DFT results

[HSE06 on r²SCAN geometries] low-density a-InGaZnO4 model with ρ = 5.24 g·cm⁻³, In atom (neighbours O at 2.05, 2.06, 2.06 and 2.11 Å; nearest metal Zn at 3.15 Å; 3.94 Å from the defect) at an O vacancy with one H 2.5 Å away (charge 0; as H on metal; the missing O was bonded to 1 In, 1 Ga and 1 Zn; the metals nearest to the vacant site are In at 2.0 Å, Zn at 2.2 Å, In at 2.6 Å, Ga at 3.1 Å and Zn at 3.1 Å) (remark: not checked against measurements; a learned potential made the glass; this method's Ga and In couplings were 30 to 70% too small in two measured radicals; the isotropic part lacks core polarization; this form is never the stable one in HSE06): isotropic hyperfine constant A_iso of ¹¹⁵In = 36.2 MHz, smallest-magnitude eigenvalue of the In-115 hyperfine matrix = 35.4 MHz, principal ¹¹⁵In hyperfine coupling constant of intermediate magnitude = 36.1 MHz, largest-magnitude principal value of the ¹¹⁵In hyperfine tensor = 37.1 MHz